Computed values

We ran optB88-vdW on cubic In₆NI₃ (Fm3̄m) (remark: doubtful: it includes the strain energy of another functional's geometry) and found that its ΔEf is 0.00 eV/atom. We ran r2SCAN on monoclinic magnesium cadmium zinc sulfide MgCdZn₂S₄ (Cm) (remark: doubtful: it includes the strain energy of another functional's geometry) and found that its ΔEf is -1.08 eV/atom. When tetragonal PbSi₂N₄ (I4̄2d) is calculated with SevenNet-0 (machine-learned potential), the ΔEf is -0.29 eV/atom. When MnAgGe (I4/mmm) is calculated with PBE (remark: doubtful: it includes the strain energy of another functional's geometry), the ΔEf is 0.19 eV/atom. When cubic manganese silver telluride Mn₂AgTe₄ (Fd3̄m) is calculated with PBE (remark: doubtful: it includes the strain energy of another functional's geometry), the ΔEf is -0.08 eV/atom. When tetragonal barium zirconium tin oxide Ba₂ZrSnO₆ (P4/mmm) is calculated with MACE-MPA-0+D3(BJ) (machine-learned potential), the ΔEf is -2.97 eV/atom. We ran r2SCAN on wurtzite CdS (P63mc) (started as wurtzite) and found that its ΔEf is -0.80 eV/atom. In experiments on it, the formation enthalpy is -0.84 eV/atom (α (hexagonal), 298 K). We ran PBEsol on monoclinic indium gallium aluminum phosphide InGa₃Al₂P₆ (Cm) and found that its ΔEf is -0.41 eV/atom. We ran PBE+U on Sr2CaMn3O6 (Fmmm) and found that its ΔEf is -2.31 eV/atom. When monoclinic tantalum molybdenum oxide TaMoO₄ (P2₁/c) is calculated with PBE (remark: doubtful: it includes the strain energy of another functional's geometry), the ΔEf is -2.23 eV/atom. We ran PBE on cubic TiC and found that its ΔEf is -0.90 eV/atom. Experiment gives it a formation enthalpy of -179.6 kJ/mol (B1, 298 K). When monoclinic tin lead silicide SnPbSi (Cm) is calculated with PBE, the ΔEf is 0.27 eV/atom. When monoclinic W₃ReS₄Te₄ (Pm) is calculated with r²SCAN+D3(BJ), the ΔEf is -0.36 eV/atom. We ran rev-vdW-DF2 on TiSnS3Se (P3m1) (remark: doubtful: it includes the strain energy of another functional's geometry) and found that its ΔEf is -0.90 eV/atom. We ran PBEsol on rhombohedral tin silicide SnSi₉ (R3m) and found that its ΔEf is 0.07 eV/atom. When rhombohedral tin mercury sulfide SnHgS₂ (R3m) is calculated with PBE (remark: doubtful: it includes the strain energy of another functional's geometry), the ΔEf is -0.32 eV/atom. We ran rev-vdW-DF2 on trigonal WMoSe₂Te₂ (P3m1) and found that its ΔEf is -0.36 eV/atom. When rhombohedral titanium bismuth ruthenium oxide TiBiRu₂O₆ (R3) is calculated with r2SCAN (remark: doubtful: it includes the strain energy of another functional's geometry), the ΔEf is -1.55 eV/atom. We ran r²SCAN+rVV10 on rhombohedral Sc₂SeTe₂ (R3̄m) (remark: doubtful: it includes the strain energy of another functional's geometry) and found that its ΔEf is -1.54 eV/atom. When tetragonal potassium zirconium tungsten selenide K₂ZrWSe₆ (P4/mmm) is calculated with r2SCAN (remark: doubtful: it includes the strain energy of another functional's geometry), the ΔEf is -0.86 eV/atom. When monoclinic NbOBr₃ (C2/m) is calculated with r²SCAN+D3(BJ), the ΔEf is -1.72 eV/atom. Experiment gives NbOBr3 (phase not stated) a formation enthalpy of -1.555 eV/atom (298 K). When monoclinic SiO₂ (C2) is calculated with PBE, the ΔEf is -2.77 eV/atom. In experiments on SiO2 (alpha quartz, P3121), the formation enthalpy is -910.94 kJ/mol. We ran PBE on hexagonal vanadium iron boride V₇Fe₃B₈ (P6/mmm) and found that its ΔEf is -0.69 eV/atom. We ran PET-OMAD-S (machine-learned potential) on rhombohedral vanadium tungsten nitride VW₂N₃ (R32) (R32-ordered, unlike-pair fraction 42%) and found that its ΔEf is -0.74 eV/atom.